F_O defect in a-In-Ga-Zn-O with a cation ratio of In:Ga:Zn = 5:1:6, averaged over sites by HSE06 + transition-state theory with r2SCAN prefactors (remark: a learned potential made the glass; not checked against measurements; a lower hop is often missed; one hop doesn't show how mobile it is) -> log₁₀ of the minimum-barrier F site-to-site hop rate (per s), charge +1, at 100 °C -10.9, log₁₀ of the minimum-barrier F site-to-site hop rate (per s), charge +1, at 250 °C -4.1, log₁₀ of the minimum-barrier F site-to-site hop rate (per s), charge +1, at 400 °C -0.4
4H-SiC (P63mc), C on Si's site next to vanadium (V, which isn't a vacancy) on Si's site, 4H polytype, charge -1, spin 1, on the quasi-cubic site of Si and the quasi-cubic site of Si, about C1 symmetry, nucleus: Si with 4 C at 1.88 to 1.92 Å, 3.03 Å from the atom with the most spin by hybrid DFT (HSE06) -> Voronoi atomic spin population ρ 0.010 electrons, l = 0 projected spin population in the atom's PAW sphere 0.003 electrons, Np↑ − Np↓ in the atom's PAW sphere 0.004 electrons
reaction Al(dmap)I2* → Al(dmap)I* + I* on Al-terminated NiAl(100), dmap: 1-dimethylamino-2-propoxide by harmonic transition-state theory on r2SCAN+rVV10//rev-vdW-DF2 (remark: the same calculation in rev-vdW-DF2 missed its lab check on barriers; no saddle, as the path falls straight to the products) -> log10 k_fwd (s⁻¹) at 200 °C 12.0, log10 k_fwd (s⁻¹) at 300 °C 12.1, log10 k_fwd (s⁻¹) at 400 °C 12.2, log10 of the reverse reaction rate per site in s⁻¹ at unit coverages and 300 °C 8.7, log10 of the reaction probability per gas-surface collision at 300 °C 0.0
one Ti adatom on graphene stretched biaxially by 1.5% by DFT-PBEsol (remark: the same calculation in r2SCAN+rVV10 missed its lab check on metal adatoms; a closer site of lower spin may have been missed) -> Ead, free-atom reference (negative for exothermic adsorption) -2.278 eV